{"compound": "Co₂AlSi", "space_group": "P4/mmm, tetragonal", "method": "r²SCAN+rVV10", "V/N [Å³ per atom]": 10.8}
{"compound": "Ag₂PbO₂", "space_group": "C2/c, monoclinic", "system": "(010) plane strained biaxially by +2.4%", "method": "r2SCAN", "calculated lowest direct bandgap [eV]": 1.870}